Computed values

Within r2SCAN on r2SCAN+rVV10 geometries, one CO molecule in amorphous phase of GeS<sub>2</sub> (single-cell bottleneck, center-to-nearest-atom distance 2.21 Å in the pristine glass, closest approach 2.79 Å between C and S) (remark: not checked against measurements; a learned potential made the glass) is found to have a permeation activation energy E<sub>P</sub> (maximum along the most favorable pathway through the glass, measured from the free gas) of 0.77 eV and an E<sub>a</sub> for diffusion (highest transition state on the easiest route through the glass vs. the most stable site) of 0.85 eV.
Within hybrid DFT (HSE06), Y substituting for Ti paired with Y substituting for Ti in anatase titania (charge -1, spin 1/2, about C1 symmetry, nucleus: O with 3 Ti at 1.91 to 1.99 Å, 2.6 Å from the atom with the most spin) is found to have a principal component of A(¹⁷O) with the smallest absolute value of -4.96 MHz, a ¹⁷O principal hyperfine coupling constant (middle by magnitude) of -5.06 MHz, a largest-magnitude principal value of the ¹⁷O hyperfine tensor of -28.8 MHz and a core contribution to the ¹⁷O Fermi contact term of 6.54 MHz.
Within TASK on r2SCAN geometries, anatase TiO<sub>2</sub> (I41/amd) with Ce/(Ce+Ti) = 1.56% (4.6×10²⁰ cm⁻³) (neutral dopants in a periodic supercell, undoped r2SCAN lattice parameters, without SOC) (remark: not checked against measurements) is found to have a conduction band velocity normalized to the undoped band's at the level one electron per dopant would reach (corrected for the dopant array's band folding) of 0.90, a retained spectral weight (unfolded conduction band, at the level for 1 electron/dopant) of 85 %, a proportion of conduction-band wavefunction weight on Ce sites at E<sub>F</sub> assuming one electron per dopant of 9.1 % and a host CB weight on the substitution site before doping (at E<sub>F</sub> for one electron per dopant) of 1.5 %.
Within DFT (r2SCAN), N on O's site next to Sr on Hf's site in monoclinic HfO2 in P21/c (charge -1, on the O site with 3 Hf at 2.04 to 2.14 Å, atom: N with 1 O at 1.54 Å, 3 Hf at 2.05 to 2.56 Å and 1 Sr at 2.68 Å, part of the defect) is found to have a N Bader charge q (ground state) of -0.97 e.
Be substituting for Ga paired with Zr substituting for Ga in beta-gallia (most stable configuration of each charge state) was studied in DD-r2SCAN (remark: its two charges lie on unlike sites or axes; not checked against measurements), where its (+/0) defect level above the top of the valence band equals 1.46 eV, its pressure coefficient of ε(+1/0) − E<sub>V</sub> equals -17 meV/GPa and its d(E<sub>C</sub> − E<sub>T</sub>)/dp, +1/0 level equals 62 meV/GPa.
the reaction Al(CH3)2Cl* → Al(CH3)2* + Cl* on Al-terminated Al3Ta(110) precovered with 3.6 N(CH3)2 per nm² (1.4 nm² cell) was studied in r2SCAN+rVV10//rev-vdW-DF2 (remark: the same calculation in rev-vdW-DF2 missed its lab check on clean surfaces' barriers; the layer rearranges into a higher form than its reference, and a lower one may exist), where its intrinsic activation energy of the surface step, from the adsorbed reactant equals 0.70 eV and its energy of the activated complex relative to the reactant in the gas phase equals -0.26 eV.
the reaction Hf(N(CH3)2)4* → Hf(N(CH3)2)3* + N(CH3)2* on Si-terminated HfSi(210) (axes b < c < a) was studied in harmonic transition-state theory on rev-vdW-DF2 (remark: this method missed its lab check on barriers), where its log₁₀ of the forward rate constant k<sub>f</sub> (s⁻¹) at 200 °C equals 8.5, its log₁₀ of the forward rate constant k<sub>f</sub> (s⁻¹) at 300 °C equals 9.3, its log₁₀ of the forward rate constant k<sub>f</sub> (s⁻¹) at 400 °C equals 9.8, its log10 of the reverse rate constant in s⁻¹ at 300 °C, per site at unit coverages equals 2.4 and its log10 of the reactive sticking coefficient at 300 °C equals 0.0.
Within PBEsol on HSE06 geometries, Ge on Al's site next to interstitial H in wurtzite AlN in P63mc (charge +1, spin 1/2, about Cs symmetry, nucleus: N with 4 Al at 1.88 to 1.90 Å, 2.29 Å from the atom with the most spin, mean of 2 alike) (remark: this charge is never the stable one) is found to have an a<sub>iso</sub>(¹⁴N) of 7.42 MHz, a ¹⁴N anisotropic hyperfine constant b (A∥ = a + 2b) of 3.45 MHz, a ¹⁴N nuclear quadrupole coupling constant of 0.12 MHz and a spin density integrated over the atom's Voronoi cell of 0.065 electrons.